DFT results

| crystal | case | theory | shortest adsorbate-surface Ru-Ru bond length [Å] | smallest bond length between N of the adsorbate and Ru of the surface [Å] | smallest bond length between C of the adsorbate and Ru of the surface [Å] | max. Ru-N bond length (adsorbate) [Å] | max. C-N bond length (adsorbate) [Å] | carbon–carbon bond length in the adsorbate [Å] |
|---|---|---|---|---|---|---|---|---|
| Ru(Me-amd)2 adsorbed on Ru(10-11) | Me-amd: N,N'-dimethylacetamidinate | rev-vdW-DF2 | 2.59 | 2.03 | 2.15 | 2.08 | 1.48 | 1.51 |